Simulation summary

PBEsol on HSE06 geometries gives carbon incorporated on the aluminum sublattice in alpha-aluminum oxide (charge +3, spin 1, about C1 symmetry, nucleus: Al with 6 O at 1.83 to 1.99 Å, 1.88 Å from the atom with the most spin) (remark: the isotropic part lacks core polarization) a ²⁷Al isotropic hyperfine coupling constant of -9.86 MHz and a ²⁷Al anisotropic hyperfine constant b (A∥ = a + 2b) of 0.43 MHz.
PBEsol on HSE06 geometries gives N on Al's site in wurtzite AlN (P63mc) (charge -2, spin 1, about Cs symmetry, nucleus: Al with 4 N at 1.88 to 1.90 Å, 5.41 Å from the atom with the most spin, mean of 2 alike) (remark: rough, as it's sensitive to the k-mesh; the isotropic part lacks core polarization) a ²⁷Al isotropic hyperfine coupling constant of 4.75 MHz and a ²⁷Al anisotropic hyperfine constant b (A∥ = a + 2b) of 0.24 MHz.